a single O adatom on Mg(0001) by r2SCAN+rVV10 => distance to the nearest Mg atom (at the easiest hop's saddle) 1.91 Å, height above the clean surface's outermost atom (at the easiest hop's saddle) 0.34 Å, magnitude of its Hirshfeld spin moment (at the easiest hop's saddle) 0.00 μB